TiAl3-type Pd₃In in I4/mmm, tetragonal, Ag atom occupying a Pd lattice site (Ag_Pd) (site 1 of 2), 1 of 24 replaced by HSE06 -> substitution energy 0.32 eV